Simulation summary

DFT (LDA) predicts that Mg substituting for Mo in Mo2C (P-31m) (1 in 18) (remark: doubtful: it includes the strain energy of another functional's geometry) has a substitution energy of 0.8 eV.

PBEsol+DMFT predicts that FePd₆Al (P4/mmm, no. 123) has a largest persistent d-electron local moment in the paramagnet of 2.918 μB and a max. instantaneous d moment of 3.032 μB.

rVV10+U gives a Cu atom occupying a Sn lattice site (CuSn) in Sr₂SnO₄ (Cmce, no. 64) (on 1 of 4 sublattice sites) a cell spin magnetic moment of 1 μB and a max. atomic spin moment ms of 0.504 μB.

DFT (r2SCAN) predicts that a neutral missing W atom (VW) (8-fold site) in W₆PCl₁₇ (Imm2, no. 44) (24-atom simulation cell, with respect to the elemental phases) (remark: doubtful: it includes the strain energy of another functional's geometry) has a formation enthalpy of 2.5 eV.

DFT-PBEsol gives Cd₂AlGaBi₂Te₂ (Pm, no. 6) a formation energy referenced to the R3m phases of CdGaBiTe and CdAlBiTe of 0.882 meV/atom.

PET-OMat-S (machine-learned potential) predicts that FeRu₂B₃ (R32, no. 155) has a volume of 10 A^3/atom.

hybrid DFT (HSE06) predicts that FrAuSe (Cmcm, no. 63) has a theoretical maximum bandgap in the neighbourhood of the Fermi energy of 2.365 eV and a theoretical energy gap between occupied and unoccupied states of 2.365 eV.

DFT (LDA) gives a Zn atom occupying an In lattice site (ZnIn) (site 2 of 4) in AuInSn (Cm, no. 8) (on 1 of 12 sublattice sites) a near-Fermi-level density of states (DOS, window half-width ≈ 0.4 eV) of 0.370 states/eV per atom.